Computed values

According to DFT-r2SCAN, Zn3TeO4F4 (#10) has an electronic permittivity by r2SCAN of 3.32. According to DFT-r2SCAN, ZnInGeN3 (#4) has an electronic permittivity by r2SCAN of 6.26. At the DFT-r2SCAN level, Na7Cu3HgP4 (#1) shows an electronic permittivity by r2SCAN of 8.54. At the DFT-r2SCAN level, Tl3In5S8 (#9) shows an electronic permittivity by r2SCAN of 6.43. According to DFT-r2SCAN, strontium nitride chloride (Sr2NCl) (#166) has an electronic permittivity by r2SCAN of 4.29. According to DFT-r2SCAN, HgZnSn2P4 (#121) has an electronic permittivity by r2SCAN of 12.70. At the DFT-r2SCAN level, BeAl2SiAs4 (#82) shows an electronic permittivity by r2SCAN of 8.99. At the DFT-r2SCAN level, Ga5V4O16(PO4)·H2O (P1) shows an electronic permittivity by r2SCAN of 2.80. At the DFT-r2SCAN level, Li2Ca2MgSn2Te6 (R-3m) shows an electronic permittivity by r2SCAN of 9.45. According to DFT-r2SCAN, GeSi8C9 (P63cm) has an electronic permittivity by r2SCAN of 6.72. At the DFT-r2SCAN level, SrCa2Al2N4 (#5) shows an electronic permittivity by r2SCAN of 5.10. According to DFT-r2SCAN, BiAsO4 (P21/c) has an electronic permittivity by r2SCAN of 4.59. According to DFT-r2SCAN, ordered Ge0.75Si0.25O2 (#113) has an electronic permittivity by r2SCAN of 3.80. At the DFT-r2SCAN level, Mo2O5(SO4) (#2) shows an electronic permittivity by r2SCAN of 4.41. At the DFT-r2SCAN level, Ra2MgMoO6 (#225) shows an electronic permittivity by r2SCAN of 4.53. At the DFT-r2SCAN level, NaBTeO5 (#15) shows an electronic permittivity by r2SCAN of 3.52.